[rev-vdW-DF2] bare Ru(0001), band of the C-H stretch of CH3 bonded to two Ru (the lower in wavenumber of 2 such; one mode per cell) at the reacting site after the step AlMe3 → AlMe2* + Me*, 1.0 nm² cell (remark: the product may have lower forms): mean bond distance of the stretching bonds = 1.172 Å
[DD-PBE0 on r2SCAN geometries] single Ag interstitial in bond-switching amorphous SiO₂ of ordinary density, EF = E_CBM − Eg/2 (remark: not checked against measurements; the glass is a bond-switching model): energetically favoured charge state = 1 e
[rev-vdW-DF2] CH₃CH₂O(ads) on Rh(111) (1.9 CH3C5H4/nm² preadsorbed), supercell area of 1.57 nm² (remark: this method missed its lab check on clean surfaces; the clean surface's cell may differ in width): change in adsorption energy relative to the clean surface (positive = weaker binding) = 0.17 eV
[LAK on r2SCAN geometries] a-InGaO (In:Ga = 1:5), O atom (bonded to 1 In and 2 Ga; 2.48 Å from the defect) at interstitial H (charge -1; as H on metal; nearest metals Ga at 1.5 Å, Ga at 2.6 Å, Ga at 2.7 Å, In at 2.8 Å and Ga at 3.1 Å) (remark: such values missed their lab check; a learned potential made the glass; usually not the lowest form at this charge; includes a lasting rearrangement of the glass; the sign means little, as η is near 1): ¹⁷O quadrupole coupling C_Q (eQV_zz/h) = 4.91 MHz
[rev-vdW-DF2] amorphous SiO2 with 4.1 OH per nm², band of the symmetric C-H stretch of CH3 bonded to C (mixed with the antisymmetric C-H stretch of CH2 bonded to C and N; the higher in wavenumber of 2 such; one mode per cell) at the reacting site before the step (O)2Hf(NEtMe)2* + H2O → (O)2Hf(NEtMe)(OH)* + HNEtMe (earlier: Hf(NEtMe)4 binds at O-H and loses NEtMe as HNEtMe, then the grafted group loses NEtMe as HNEtMe to another O-H), 1.5 nm² cell (remark: one small patch, and a learned potential made the glass): mean bond distance of the stretching bonds = 1.101 Å
[ωB97M-V//ωB97X-D3(BJ)] the gas-phase dissociation Cu(allyl)⁻ → Cu⁻ + allyl (remark: not checked against measurements): 0 K dissociation energy = 1.29 eV
[HSE06] zircon-type HfSiO₄, Pt_Si: dNN(Pt–O) at q = -1 = 1.92 Å, off-center distance of the Pt dopant, charge state -1 = 0.00 Å, dNN(Pt–O) at q = -2 = 1.97 Å, off-center distance of the Pt dopant, charge state -2 = 0.00 Å, dNN(Pt–O) at q = -4 = 1.96 Å, off-center distance of the Pt dopant, charge state -4 = 0.91 Å
[rev-vdW-DF2//r2SCAN+rVV10] ScF3(100) at its sixfold site, reaction Sc(NMe2)2* + F* → Sc vacancy + ScF(NMe2)2(g) at a top Sc atom (originally bonded to 6 F), 1.62 nm² cell (remark: not checked against measurements; a state may be metastable; includes a rearrangement of the surface; the vacancy's form may be peculiar to r2SCAN+rVV10): energy to desorb the etch product = 4.31 eV